DFT results

We ran r2SCAN with half a core hole on an O atom (of a hydroxyl; neighbours Ga at 2.02 Å (which has 5 O), In at 2.28 Å (6 O), In at 2.33 Å (5 O); H at 0.983 Å; 0.98 Å from the defect) at interstitial H (charge +1; as a hydroxyl; nearest metals In at 2.5 Å, In at 2.7 Å, In at 2.7 Å, Ga at 2.7 Å and Ga at 2.8 Å) in a-InGaZnO4 (remark: such values missed their lab check; a learned potential made the glass) and found that its E_onset(with defect) − E_onset(without defect) for the same atom's O K-edge absorption is 1.97 eV and its shift in the center of gravity of the O K-edge absorption relative to the same atom without the defect is 1.47 eV.